With DFT (r2SCAN), we obtain for BaSrSn4O6 (Amm2) a computed minimum direct energy gap of 1.000 eV.
With hybrid DFT (HSE06), we obtain for CsCl-type CsBr (biaxial ε∥ = -0.8%, (110) plane) a computed minimum direct energy gap of 5.538 eV, a strain energy per atom of 0.443 meV/atom and an average of the two in-plane principal stresses (tension taken as positive) of -0.208 GPa. Experiment gives unstrained CsBr (Pm-3m) a band gap of 7.3 eV.
With HSE06+D3, we obtain for triclinic C₁₂H₁₂N₂Te₂ (P1̄) (at 3 GPa) a computed minimum direct energy gap of 1.984 eV.
Calculations on trigonal BaSrO₂ (P3̄m1) with hybrid DFT (HSE06) yield a computed minimum direct energy gap of 4.196 eV.
Calculations on rhombohedral CdGaAsSe (R3m) with rSCAN yield a computed minimum direct energy gap of 0.546 eV.
With DFT (PBEsol), we obtain for tetragonal K₂MgCl₂Br₂ (I4/mmm) a computed minimum direct energy gap of 4.451 eV.
Calculations on monoclinic Cs₄NiPtSe₄ (Cm) with hybrid DFT (HSE06) yield a computed minimum direct energy gap of 2.413 eV.
Calculations on trigonal AsS (P3̄m1) with GW (G0W0 from r2SCAN) (remark: doubtful) yield a computed minimum direct energy gap of 0.420 eV.